DFT results

When Mn2GaC (R-3m) (double counting: fixed, bands: r2scan, kelvin: 600) is calculated with r2SCAN+DMFT at 600 K with a fixed double counting, paramagnetic, the calculated paramagnetic-phase band gap from dynamical mean-field theory is 0.0 eV, the largest long-lived local moment of the paramagnet along a single axis from dynamical mean-field theory is 1.50 Bohr magnetons and the maximum DMFT instantaneous local moment √⟨m_z²⟩ is 2.37 Bohr magnetons. We ran r2SCAN on the (010) surface of orthorhombic MgSiN2 (Pna21) and found that its surface energy γ is 2.16 J m⁻².